{"formula": "orthorhombic zinc germanium nitride(010) slab", "sg": "Pna2₁", "case": "16.0-Å-thick slab", "xc": "vdW-DF-cx", "remark": "doubtful: it includes the strain energy of another functional's geometry", "surface energy [J/m2]": 2.04}
{"formula": "NaSr₄B₃N₆", "sg": "Im3̄m", "case": "neutral interstitial B (Bᵢ), supercell of 28 atoms", "xc": "DFT-HSE06", "theoretical gap between filled and empty levels [eV]": 1.416, "net spin moment of the cell [μB]": 1, "largest spin moment on one atom [μB]": 0.086}